DFT results

amorphous InGaZnO4 (cooled at 270 K/ps), Zn atom (with a share of the trapped electrons; neighbours O at 1.85, 2.08 and 2.13 Å; nearest metal In at 2.53 Å; 4.87 Å from the defect) at interstitial H (charge -1; as a hydroxyl; nearest metals Zn at 2.1 Å, Ga at 2.3 Å, Ga at 2.5 Å, In at 2.9 Å and In at 3.2 Å)
functional: LAK ΔSCF on r2SCAN geometries
remark: not checked against measurements; a learned potential made the glass; metals trap two of the electrons, and in HSE06 such forms are almost never as stable as charge +1; includes a lasting rearrangement of the glass; without the cell's charged background, about 0.2 eV higher per unit of positive charge
Zn 2p binding energy relative to the average for zinc in the defect-free film: 0.35 eV